DFT results

| compound | space group | method | result |
|---|---|---|---|
| K2NbVCl6 | P-3m1, no. 164 | r²SCAN+rVV10 | density 2.94 g/cm^3; E_hull (compound itself excluded from the hull) 93 meV atom⁻¹; atomisation energy per atom 3.98 eV atom⁻¹ |
| CaMn4O8 | C2/m, no. 12 | r²SCANh | density 3.87 g/cm^3 |